Simulation summary

| Crystal | Symmetry | Theory | Result |
|---|---|---|---|
| KTl<sub>3</sub>(SeO<sub>3</sub>)<sub>2</sub> | C2/m, No. 12 | r²SCAN | mean Bader atomic volume of potassium 19.3 Å³; mean Bader atomic volume of thallium 28.5 Å³; mean Bader atomic volume of selenium 17.6 Å³; mean Bader atomic volume of oxygen 16.3 Å³ |
| K<sub>2</sub>CuCrS<sub>4</sub> (potassium copper chromium sulfide) | Fddd, No. 70 | r²SCAN+rVV10 | mean Bader atomic volume of potassium 20.9 Å³; mean Bader atomic volume of copper 13.2 Å³; mean Bader atomic volume of chromium 9.9 Å³; mean Bader atomic volume of sulfur 30.9 Å³ |
| CaBi<sub>2</sub>O<sub>4</sub> (calcium bismuth oxide) | C2/m, No. 12 | r²SCAN | mean Bader atomic volume of calcium 12.0 Å³; mean Bader atomic volume of bismuth 22.7 Å³; mean Bader atomic volume of oxygen 15.6 Å³ |
| RbCmPo<sub>2</sub> | R-3m, No. 166 | r²SCAN+rVV10 | mean Bader atomic volume of rubidium 30.4 Å³; average Bader volume of Cm 23.6 Å³; mean Bader atomic volume of polonium 54.1 Å³ |